reaction Ru(chd)(CO)2* → Ru(chd)(CO)* + CO* on Ru(0001), chd: 1,3-cyclohexadiene by RPBE//rev-vdW-DF2 (remark: the top lies below the separated reactants or products) -> transition-state energy relative to the adsorbed reactant 0.27 eV
formation of Mo(acac)2* + acac* from Mo(acac)3* on Mo(110), acac: acetylacetonate by rev-vdW-DF2 (remark: this method missed its lab check; the barrier may be too low, as DFT didn't follow the whole path; an earlier saddle may be higher) -> transition-state energy relative to the adsorbed reactant 1.02 eV, transition-state energy relative to the gas-phase reactant -5.81 eV
Si(CH3)3(OC(CH3)(CHC(CH3)(O)))* dissociation to CH3* + Si(CH3)2(OC(CH3)(CHC(CH3)(O)))* on the (111) facet of iridium by r2SCAN+rVV10//rev-vdW-DF2 (remark: the same calculation in rev-vdW-DF2 missed its lab check) -> transition-state energy relative to the adsorbed reactant 1.14 eV, transition-state energy relative to the gas-phase reactant -1.64 eV
elementary step BHOC(CH3)(CHC(CH3)(O))(ads) → acac(ads) + BH(ads) on the Rh(111) surface, acac: acetylacetonate by rev-vdW-DF2 (remark: this method missed its lab check) -> transition-state energy relative to the adsorbed reactant 1.24 eV